Relaxed structures from a DFT study of gaseous VH(NHMe)3; name: hydridotris(methylamido)vanadium

They can include metastable forms and fragments. An ion may have rearranged or come apart. Learned potentials proposed many of the starting structures.

The neutral form of VH(NHMe)3 (3 C, 13 H, 3 N and 1 V atoms, doublet), relaxed in ωB97X-D3(BJ):
20
pbc="F F F"
V 0.034 0.559 -0.557
H 0.075 2.027 -1.315
C 2.204 -0.974 -1.718
N 0.789 -0.642 -1.709
H 2.386 -2.045 -1.514
H 2.685 -0.72 -2.679
H 2.728 -0.397 -0.937
H 0.261 -1.099 -2.441
C 0.223 1.417 2.27
N 0.785 0.744 1.109
H 0.091 0.727 3.123
H -0.766 1.824 2.014
H 0.852 2.26 2.605
H 1.677 0.305 1.31
C -2.35 -1.004 0.244
N -1.742 0.16 -0.374
H -3.021 -1.544 -0.45
H -1.562 -1.708 0.554
H -2.934 -0.745 1.147
H -2.415 0.855 -0.682

The cation of VH(NHMe)3 (3 C, 13 H, 3 N and 1 V atoms, charge +1, singlet), relaxed in ωB97X-D3(BJ):
20
pbc="F F F"
V -0.032 -0.181 -0.021
H -0.315 -1.737 -0.192
C 2.676 -0.263 -1.006
N 1.251 -0.002 -1.216
H 3.011 -1.097 -1.642
H 3.266 0.637 -1.239
H 2.861 -0.537 0.042
H 1.014 0.195 -2.186
C -2.141 0.685 -1.787
N -1.63 0.435 -0.438
H -2.99 0.021 -2.006
H -2.459 1.734 -1.885
H -1.355 0.491 -2.531
H -2.337 0.54 0.288
C -0.481 -0.115 2.828
N 0.428 -0.175 1.681
H -0.408 -1.037 3.424
H -0.237 0.752 3.461
H -1.519 -0.011 2.484
H 1.399 -0.335 1.942

The anion of VH(NHMe)3 (3 C, 13 H, 3 N and 1 V atoms, charge -1, triplet), relaxed in ωB97X-D3(BJ):
20
pbc="F F F"
V -0.971 0.124 0.356
H -2.435 0.258 1.317
C 0.204 -2.689 0.345
N -0.386 -1.587 -0.383
H 1.005 -3.212 -0.224
H -0.521 -3.472 0.661
H 0.671 -2.305 1.268
H -0.819 -1.909 -1.241
C 1.786 0.693 1.469
N 0.357 0.618 1.672
H 2.376 0.247 2.301
H 2.055 0.126 0.56
H 2.177 1.726 1.325
H 0.067 1.1 2.514
C -0.633 1.719 -2.203
N -1.476 1.264 -1.122
H -1.091 1.591 -3.211
H 0.301 1.129 -2.214
H -0.329 2.788 -2.129
H -2.338 1.791 -1.062

The neutral form of V(NHMe)3 (3 C, 12 H, 3 N and 1 V atoms, triplet), relaxed in ωB97X-D3(BJ):
19
pbc="F F F"
V 0.086 -0.007 1.007
C -1.288 1.94 -0.77
N -0.952 1.492 0.573
H -0.667 1.401 -1.504
H -1.092 3.02 -0.912
H -2.345 1.754 -1.035
H -1.525 1.962 1.266
C 2.42 0.927 -0.612
N 1.733 -0.108 0.143
H 3.412 1.17 -0.186
H 2.57 0.644 -1.671
H 1.823 1.852 -0.598
H 2.244 -0.984 0.133
C -1.087 -2.669 0.356
N -0.697 -1.674 1.342
H -0.659 -2.403 -0.624
H -2.184 -2.741 0.226
H -0.713 -3.679 0.609
H -1.079 -1.897 2.256

The cation of V(NHMe)3 (3 C, 12 H, 3 N and 1 V atoms, charge +1, doublet), relaxed in ωB97X-D3(BJ):
19
pbc="F F F"
V 0.004 0.004 -0.004
C 2.487 -1.126 1.005
N 1.369 -0.188 1.128
H 2.507 -1.819 1.859
H 2.381 -1.72 0.085
H 3.444 -0.584 0.952
H 1.425 0.389 1.964
C -1.37 2.075 1.509
N -1.288 1.183 0.349
H -0.499 1.923 2.163
H -1.377 3.128 1.188
H -2.278 1.866 2.094
H -2.074 1.288 -0.289
C -1.12 -0.952 -2.51
N -0.075 -0.989 -1.484
H -1.883 -0.205 -2.245
H -0.695 -0.674 -3.486
H -1.616 -1.931 -2.594
H 0.657 -1.666 -1.686

The anion of V(NHMe)3 (3 C, 12 H, 3 N and 1 V atoms, charge -1, quartet), relaxed in ωB97X-D3(BJ):
19
pbc="F F F"
V 0.182 0.072 0.695
C -1.69 2.364 -0.155
N -0.562 1.904 0.622
H -2.141 1.509 -0.692
H -1.435 3.121 -0.934
H -2.511 2.81 0.454
H -0.171 2.669 1.16
C 2.707 0.143 -1.065
N 2.063 -0.248 0.168
H 3.594 0.805 -0.925
H 3.054 -0.71 -1.695
H 1.997 0.717 -1.688
H 2.72 -0.731 0.769
C -1.27 -2.609 0.256
N -1.007 -1.46 1.092
H -0.653 -2.548 -0.659
H -2.328 -2.696 -0.088
H -1.017 -3.586 0.731
H -1.531 -1.528 1.957

The neutral form of VH(NHMe)2 (2 C, 9 H, 2 N and 1 V atoms, triplet), relaxed in ωB97X-D3(BJ):
14
pbc="F F F"
V 1.346 -0.632 -0.327
H 2.92 -0.498 0.27
C -1.282 -1.459 0.888
N 0.144 -1.631 0.669
H -1.864 -2.342 0.565
H -1.521 -1.265 1.949
H -1.643 -0.598 0.304
H 0.518 -2.406 1.211
C 0.027 1.992 -0.663
N 0.811 0.895 -1.208
H -0.909 2.158 -1.228
H 0.588 2.943 -0.647
H -0.254 1.76 0.377
H 1.118 1.082 -2.158

The cation of VH(NHMe)2 (2 C, 9 H, 2 N and 1 V atoms, charge +1, doublet), relaxed in ωB97X-D3(BJ):
14
pbc="F F F"
V -0.151 0.348 0.132
H -1.523 0.503 0.962
C 1.566 -0.032 2.098
N 0.621 -0.761 1.252
H 1.588 1.04 1.8
H 1.266 -0.064 3.157
H 2.591 -0.416 1.985
H 0.49 -1.742 1.474
C -1.059 0.526 -2.336
N -0.861 -0.447 -1.261
H -2.126 0.657 -2.569
H -0.504 0.247 -3.244
H -0.674 1.521 -2.016
H -1.221 -1.38 -1.433

The anion of VH(NHMe)2 (2 C, 9 H, 2 N and 1 V atoms, charge -1, quartet), relaxed in ωB97X-D3(BJ):
14
pbc="F F F"
V -1.04 -0.678 0.207
H -2.677 -0.416 0.932
C 0.889 0.195 2.396
N 0.467 -0.82 1.456
H 0.14 1.007 2.424
H 0.981 -0.171 3.444
H 1.863 0.678 2.146
H 1.122 -1.594 1.454
C -0.123 0.615 -2.443
N -0.768 -0.463 -1.728
H -0.79 1.149 -3.16
H 0.775 0.302 -3.025
H 0.23 1.378 -1.726
H -1.07 -1.182 -2.376
